{"formula": "Ti₂CO₆", "sg": "C222, no. 21", "xc": "DFT-r2SCAN", "calculated VBM–CBM gap [eV]": 3.62}